Within optB88-vdW, the (001) surface of PtBiTe (P213) (6.8 Å film) is found to have an ionization potential of 4.5 eV.
hexagonal ordered Ta$_{0.5}$Nb$_{0.5}$C(11$\bar{2}$0) surface (P$\bar{6}$m2) (4.6 Å film) was studied in PBE, where its average distance from each atom to its closest neighbor equals 2.108 Å, its z$_{max}$ − z$_{min}$ of the slab's atomic positions equals 2.820 Å and its min. internuclear distance equals 2.053 Å.